DFT results

1T-chromium ditelluride (0001) by r2SCAN+rVV10 → surface energy per unit area 0.3 J m⁻²
Ba5Hg3O (001) (#123) by r2SCAN (remark: on the second side of (001), nearest to Ba) → r2SCAN energy of NH3 fragments coadsorbed on neighboring sites -1.21 eV
Gd8RhTa7O32 (#5) by r2SCAN → G 74 GPa, Young's modulus 193 GPa
Hf12O23 (#1) by r2SCAN → bulk modulus 212 GPa
Sr3LaAl8 (#25) by r2SCAN → ΔEf -0.3 eV/atom
LiAlAs (#164) by r2SCAN → shallow-donor binding energy in the hydrogenic effective-mass approximation 34.8 meV, hydrogenic donor radius 16.5 Å, effective static dielectric constant seen by a point charge 12.4
AlV4O8 (#160) by r2SCAN+U → calculated energy gap 0.6 eV
NaNi2ScO6 (#12) by r2SCAN+U+rVV10 → G 35 GPa, Young's modulus 89 GPa